Simulation summary

Within vdW-DF-C09, the (010) surface of Pt5Ag [No. 65] (t_film = 11.8 Å) (remark: doubtful: it includes the strain energy of another functional's geometry) is found to have a surface formation energy of 2.60 J m-2.
The (11-20) surface of HfAgZn [No. 187] (t_film = 9.0 Å) was studied in DFT-PBEsol, where its surface formation energy equals 1.76 J m-2.
The (110) surface of V3Mo2Pd [P4/mmm] (8.7 Å film) was studied in hybrid DFT (HSE06) (remark: doubtful: it includes the strain energy of another functional's geometry), where its surface formation energy equals 2.51 J m-2.
The (001) surface of NbV6Mo2 [No. 12] (t_film = 8.7 Å) was studied in DFT (r2SCAN), where its surface formation energy equals 2.92 J m-2.
Within PET-OMAD-S+D3(BJ) (machine-learned potential), the (100) surface of Ba3SiCl2 [No. 71] (t_film = 7.0 Å) is found to have a surface formation energy of 0.64 J m-2.
The (010) surface of Hf2Mo3Si4 [No. 14] (t_film = 13.4 Å) was studied in DFT (r2SCAN), where its surface formation energy equals 2.36 J m-2.
The (110) surface of PtCuAl [No. 216] (t_film = 4.1 Å) was studied in r2SCAN+SOC, where its surface formation energy equals 1.34 J m-2.
The (101) surface of LuAgTe2 [No. 113] (t_film = 7.7 Å) was studied in r2SCAN+D3(BJ)-ATM+SOC (remark: doubtful: it includes the strain energy of another functional's geometry), where its surface formation energy equals 0.58 J m-2.
Within HSE03+SOC, the (101) surface of Mg3Au2In [No. 123] (t_film = 12.5 Å) (remark: doubtful: it includes the strain energy of another functional's geometry) is found to have a surface formation energy of 0.91 J m-2.
The (11-20) surface of SrAuP [No. 194] (t_film = 4.3 Å) was studied in PET-OMat-S (machine-learned potential), where its surface formation energy equals 0.70 J m-2.
The (11-20) surface of CaBi2O6 [P-31m] (8.3 Å film) was studied in hybrid DFT (HSE06), where its surface formation energy equals 1.06 J m-2.
The (010) surface of Fr2Tl3I5 [No. 12] (t_film = 7.6 Å) was studied in hybrid DFT (HSE06), where its surface formation energy equals 0.12 J m-2.
The (100) surface of La2Pd4P3 [I-4m2] (4.2 Å film) was studied in mBEEF (remark: doubtful: it includes the strain energy of another functional's geometry), where its surface formation energy equals 1.19 J m-2.
Within DFT (LDA), the (110) surface of PuTe [Fm-3m] (6.5 Å film) (remark: doubtful: it includes the strain energy of another functional's geometry) is found to have a surface formation energy of 1.09 J m-2.
The (11-20) surface of Zr2TiNbN4 [No. 187] (t_film = 7.6 Å) was studied in DFT (r2SCAN), where its surface formation energy equals 2.52 J m-2.
Within DFT (LDA), the (110) surface of CrAl4 [No. 87] (t_film = 9.1 Å) (remark: doubtful: it includes the strain energy of another functional's geometry) is found to have a surface formation energy of 1.68 J m-2.